DFT (PBEsol) run on cubic Na3Bi, neutral Bi monovacancy (VBi), 32-site supercell, μ_Bi at the Bi-rich limit (remark: doubtful) finished: energy of formation = 2.15 eV
r2SCAN meta-GGA run on monoclinic TaWMoSi6 [Cm], neutral W-on-Si antisite defect (WSi) (next to 2 Mo, 5 Si and 3 Ta), 27-atom host supercell, chemical potentials taken from the elemental phases finished: energy of formation = 2.97 eV
RPBE run on hexagonal WN [P63/mmc], neutral W monovacancy (VW) (site 2 of 2), 32-site supercell, μ_W at the W-rich limit (remark: doubtful: it includes the strain energy of another functional's geometry) finished: energy of formation = -2.37 eV
r2SCAN meta-GGA run on tetragonal HfZrSi2O8 [I-4m2], neutral Zr-on-Si antisite defect (ZrSi) (site 2 of 2), 36-atom host supercell, chemical potentials taken from the elemental phases (remark: doubtful: it includes the strain energy of another functional's geometry) finished: energy of formation = 1.69 eV
DFT (PBEsol) run on rhombohedral ordered Sn0.125Si0.875 [R3m], neutral Sn interstitial (Sn_i), 32-site supercell, μ_Sn at the Sn-rich limit finished: energy of formation = 2.59 eV
PET-OMAD-S (machine-learned potential) run on FeB-type HfSi, neutral Si-on-Hf antisite defect (SiHf), 32-site supercell, μ_Si at the Si-rich limit finished: energy of formation = 1.77 eV
MACE-MPA-0 (machine-learned potential) run on monoclinic Ga2Al2SiO8 [C2/m], neutral O monovacancy (VO) (next to 1 Al and 3 Ga), 39-atom host supercell, chemical potentials taken from the elemental phases finished: energy of formation = 6.46 eV
PBEsol+D3(BJ) run on trigonal Ga4Te2SeS [P3m1], neutral S monovacancy (VS), 32-atom host supercell, chemical potentials taken from the elemental phases (remark: doubtful: it includes the strain energy of another functional's geometry) finished: energy of formation = 3.69 eV
optB88-vdW run on Sb2BiBrI2 [P21], neutral I interstitial, 36-atom cell, from the pure elements (remark: doubtful: it includes the strain energy of another functional's geometry) finished: energy of formation = 0.71 eV
DFT (PBE) run on GaAl5N6 [Cm], neutral Al interstitial, 24-atom cell, from the pure elements finished: energy of formation = 7.26 eV
DFT (PBE) run on alpha-Ti [P63/mmc], neutral vacancy (VTi), 36-atom host supercell, chemical potentials taken from the elemental phases finished: energy of formation = 2.09 eV; vs measured: Ti (P63/mmc): vacancy formation energy = 1.27 eV
BLYP run on half-Heusler IrMnSb [F-43m], neutral Ir monovacancy (VIr), 24-atom host supercell, chemical potentials taken from the elemental phases (remark: doubtful: it includes the strain energy of another functional's geometry) finished: energy of formation = 0.09 eV
DFT (PBEsol) run on Mo3B2 [P4/mbm], neutral Mo vacancy (12-fold site), 30-atom cell, Mo-rich (remark: doubtful: it includes the strain energy of another functional's geometry) finished: energy of formation = 1.91 eV
DFT-LDA run on Ge7C [P3m1], neutral Ge vacancy (site 3 of 7), 32-atom cell, C-rich (remark: doubtful: it includes the strain energy of another functional's geometry) finished: energy of formation = 2.03 eV
PET-OMat-S (machine-learned potential) run on cubic ThNi2 [Fd-3m], neutral Th monovacancy (VTh), 24-site supercell, μ_Th at the Th-rich limit finished: energy of formation = -1.46 eV
MACE-MPA-0 (machine-learned potential) run on tetragonal Cs2SnBrClI4 [I4mm], neutral Cl interstitial (Cl_i), 36-atom host supercell, chemical potentials taken from the elemental phases finished: energy of formation = 0.11 eV